1. Hf2TiNiSi8 in Pm: PBE (remark: doubtful: it includes the strain energy of another functional's geometry) formation energy -0.40 eV/atom
2. Al4S3Se3 in P2/m, +1.5% uniaxial strain along [100], other dimensions held: HSE06@PBE calculated band gap 1.23 eV
3. AlV in P-6m2: rVV10 density of states within about 0.2 eV of the Fermi level 0.713 states/eV per atom, mean Fermi velocity 3.571 10⁵ m/s
4. Sn2BiTaO6 in Pmm2: rev-vdW-DF2 volume 16.6 Å³/atom
5. VGeSi in P4mm: MACE-MPA-0 (machine-learned potential) elastic constant C44 116.0 GPa, Poisson's ratio (Hill average) 0.227, longitudinal speed of sound in a polycrystal 6.689 km/s, transverse speed of sound in a polycrystal 3.975 km/s, elastic Debye temperature 548.0 K
6. MgAgZn2 in Fm-3m: r2SCAN density of states within about 0.2 eV of the Fermi level 0.222 states/eV per atom, mean Fermi velocity 13.37 10⁵ m/s
7. RbAuSe in Cmcm, +4.5% (001) biaxial strain: PBEsol (remark: without LO-TO splitting) highest zone-center phonon frequency 237 cm-1
8. MnFeCo3Ni3 in P4mm, +2.25% (001) biaxial strain: SevenNet-l3i5 (machine-learned potential) energy relative to the unstrained cell 4.747 meV/atom, mean in-plane stress, positive in tension 2.767 GPa
9. Nb4C2PS in P-6m2, +2.4% (0001) biaxial strain: SevenNet-l3i5 (machine-learned potential) energy relative to the unstrained cell 10.35 meV/atom, mean in-plane stress, positive in tension 4.964 GPa
10. SiWO5 in I4mm: PBE calculated band gap 1.68 eV
11. LiAg2Sn in P4/mmm: PBEsol density of states within about 0.4 eV of the Fermi level 0.306 states/eV per atom, energy relative to the Fm-3m order 38.22 meV/atom
12. TiSiO4 in F-43m: PBEsol bulk modulus 116 GPa
13. Zr3VO8 in Pm-3m, at 8 GPa: HSE06 largest spin moment on one atom 0.990 μB
14. InGaAlAs3 in P3m1, using the InGaAlP3 cell parameters: PBEsol lowest optical phonon at the zone centre (negative if imaginary) 31.26 cm⁻¹
15. WAl2 in Cmmm: r2SCAN volume 15.0 Å³/atom
16. Sc2In2AlN5 in Imm2: SevenNet-0 (machine-learned potential) volume 11.6 Å³/atom